Simulation summary

| Crystal | Case | Theory | Remark | Result |
|---|---|---|---|---|
| H-terminated Si(100)-(2×1) with one H per dimer atom | reaction Si-H* + AlMeCl2 → Si-AlCl2* + CH4 (ligand exchange on a hydrogen-ended surface), 1.18 nm² surface cell | r²SCAN+rVV10 | - | zero-point correction to the activation barrier (from the adsorbed state) -0.03 eV; zero-point correction to the transition-state energy (relative to the separated reactants) -0.02 eV; zero-point correction to the adsorption energy before reaction 0.02 eV; zero-point correction to the reaction energy (from the separated reactants to the separated products) 0.07 eV |
| α-Al2O3 with a hydroxylated (0001) facet carrying terminal OH at 5.1 nm⁻² and bridged OH at 5.1 nm⁻² | Si atom (in SiH3; bonded to 3 H, and to O of the surface) of the adsorbed product of the step O-H* + SiH3(NiPr2) → O-SiH3* + HNiPr2, 0.73 nm⁻² coverage | PBEsol ΔSCF on r²SCAN+rVV10 geometries | not checked against measurements; the product may have lower forms | core-level Si 2p3/2 binding-energy shift (relative to Si bonded to 3 H and N in gaseous SiH3(NiPr2)) 0.05 eV |
| underdense amorphous InGaZnO4 of density 5.24 g/cm³ | O atom (neighbours Ga at 1.83 Å (which has 3 O), Ga at 1.84 Å (4 O), Zn at 2.03 Å (4 O); 3.08 Å from the defect) at an O vacancy holding one H (charge 0; as H on metal; the missing O was bonded to 1 In, 1 Ga and 1 Zn; nearest metals In at 1.5 Å, Ga at 1.8 Å, Zn at 2.2 Å, Zn at 3.4 Å and Zn at 3.5 Å) | LAK on r²SCAN geometries | a learned potential made the glass; this form is never the stable one in HSE06 | net s spin on the atom (in its PAW sphere) 0.009 electrons; net p spin on the atom (in its PAW sphere) 0.057 electrons |
| amorphous In2O3 | In atom (with a share of the trapped electrons; neighbours O at 2.21, 2.23, 2.26, 2.26 and 2.53 Å; nearest metal In at 3.12 Å; 1.76 Å from the defect) at an O vacancy (charge 0; the missing O was bonded to 4 In; nearest metals In at 1.8 Å, In at 1.9 Å, In at 2.2 Å, In at 2.9 Å and In at 3.5 Å) | r2SCAN | a learned potential made the glass; it may ionize in a larger cell | gain of s electrons in the atom's sphere (relative to the same atom without the defect) 0.10 |